Computed values

At the revTPSS level, a neutral v_{Te} center in triclinic ZnTe2V2O10 (space group P-1, triclinic) (cell size N_atoms = 30) shows a calculated largest eigenvalue gap in the neighborhood of the Fermi level of 1.488 eV and a calculated energy of the lowest unoccupied state relative to the highest occupied state of 1.488 eV.
According to DD-r²SCANH, monoclinic GdH2O2Cl (space group P21/m, monoclinic) has a calculated largest eigenvalue gap in the neighborhood of the Fermi level of 7.236 eV, a calculated energy of the lowest unoccupied state relative to the highest occupied state of 7.236 eV and a largest single-site spin moment (m_max) of 6.970 Bohr magnetons.
At the GGA-PBEsol level, tetragonal ordered Hg0.5Zn0.5S (space group I-42d, tetragonal) shows a calculated largest eigenvalue gap in the neighborhood of the Fermi level of 0.555 eV and a calculated energy of the lowest unoccupied state relative to the highest occupied state of 0.555 eV.
At the revM11 level, a Pb_{Sn} center (site 1 of 2) in monoclinic Sn2GeSi11 (space group Cm, monoclinic) (1 out of 6) (remark: doubtful: the k-points may have missed a band edge, or a crossing of bands) shows a calculated largest eigenvalue gap in the neighborhood of the Fermi level of 4.666 eV and a calculated energy of the lowest unoccupied state relative to the highest occupied state of 4.666 eV.
According to HSE, orthorhombic Ga2InAsSb2 (space group Imm2, orthorhombic) has a calculated largest eigenvalue gap in the neighborhood of the Fermi level of 0.654 eV and a calculated energy of the lowest unoccupied state relative to the highest occupied state of 0.654 eV.
According to r²SCAN, a B_{Si} center (6-fold site) in benitoite-type BaSi4O9 (1 out of 8) has a calculated largest eigenvalue gap in the neighborhood of the Fermi level of 3.891 eV and a calculated energy of the lowest unoccupied state relative to the highest occupied state of 0.772 eV.
According to DD-RSH-CAM, monoclinic PdSO4 (space group C2/c, monoclinic) has a calculated largest eigenvalue gap in the neighborhood of the Fermi level of 5.684 eV and a calculated energy of the lowest unoccupied state relative to the highest occupied state of 5.684 eV.
According to HSE, a neutral F_{i} center in triclinic Nb4VO12 (space group P1, triclinic) (cell size N_atoms = 34) (remark: doubtful) has a calculated largest eigenvalue gap in the neighborhood of the Fermi level of 2.423 eV.
At the r²SCAN50 level, a neutral Sb_{Cu} center in cubic Cu3Gd3Sb4 (space group I-43d, cubic) (cell size N_atoms = 40) (remark: doubtful: the k-mesh, or the interpolation on it, may be too coarse) shows a calculated largest eigenvalue gap in the neighborhood of the Fermi level of 1.455 eV, a calculated energy of the lowest unoccupied state relative to the highest occupied state of 1.455 eV and a cell spin magnetic moment of 84 Bohr magnetons.
At the HSE level, a Mo_{Nb} center in rhombohedral NbSc2LiO6 (space group R3, rhombohedral) (1 out of 4) shows a calculated largest eigenvalue gap in the neighborhood of the Fermi level of 2.795 eV, a calculated energy of the lowest unoccupied state relative to the highest occupied state of 1.813 eV and a cell spin magnetic moment of 1 Bohr magnetons.
At the PBEsol0 level, monoclinic PtZrSe4 (space group C2/m, monoclinic) shows a calculated largest eigenvalue gap in the neighborhood of the Fermi level of 1.565 eV and a calculated energy of the lowest unoccupied state relative to the highest occupied state of 1.565 eV.
According to rev-vdW-DF2, a Sn_{Si} center (site 4 of 4) in monoclinic ordered Sr1.25Ca0.75Si (space group Pm, monoclinic) (1 out of 8) has a calculated largest eigenvalue gap in the neighborhood of the Fermi level of 0.375 eV and a calculated energy of the lowest unoccupied state relative to the highest occupied state of 0.375 eV.